First-principles data

HSE06 hybrid DFT run on wurtzite OZn (#186), Mo substituting for Zn (Mo_Zn), μ_tot(q = +4) = 0 μB, μ_tot(q = +3) = 1 μB (remark: an unsure charge correction) finished: (+4/+3) thermodynamic transition level above the valence band edge = 0.43 eV, (+4/+3) thermodynamic transition level below the conduction band edge = 2.12 eV
DD-RSH-CAM run on Al4Sb3As (P-43m), interstitial Ru, an ordered alloy (remark: a lower state may be missing; spin-orbit coupling matters here, and is left out; less sure for a partly filled d or f shell; this method missed its lab check) finished: (+1/0) thermodynamic transition level above the valence band edge = 0.51 eV, (+1/0) thermodynamic transition level below the conduction band edge = 0.96 eV
HSE06 hybrid DFT run on rhombohedral Bi2Se3, Mo substituting for Bi (Mo_Bi) (remark: spin-orbit coupling matters here, and is left out; less sure for a partly filled d or f shell; this method missed its lab check) finished: (+1/0) thermodynamic transition level above the valence band edge = 0.13 eV, (+1/0) thermodynamic transition level below the conduction band edge = 0.70 eV
r2SCAN+rVV10 + spin-orbit coupling run on H adatom on free-standing monolayer BiOCl (remark: the same atoms are lower as another defect; such values missed their lab check) finished: (0/−1) thermodynamic transition level above the valence band edge = 1.38 eV, (0/−1) thermodynamic transition level below the conduction band edge = 1.47 eV, CTL (0/-1) w.r.t. vacuum = -6.36 eV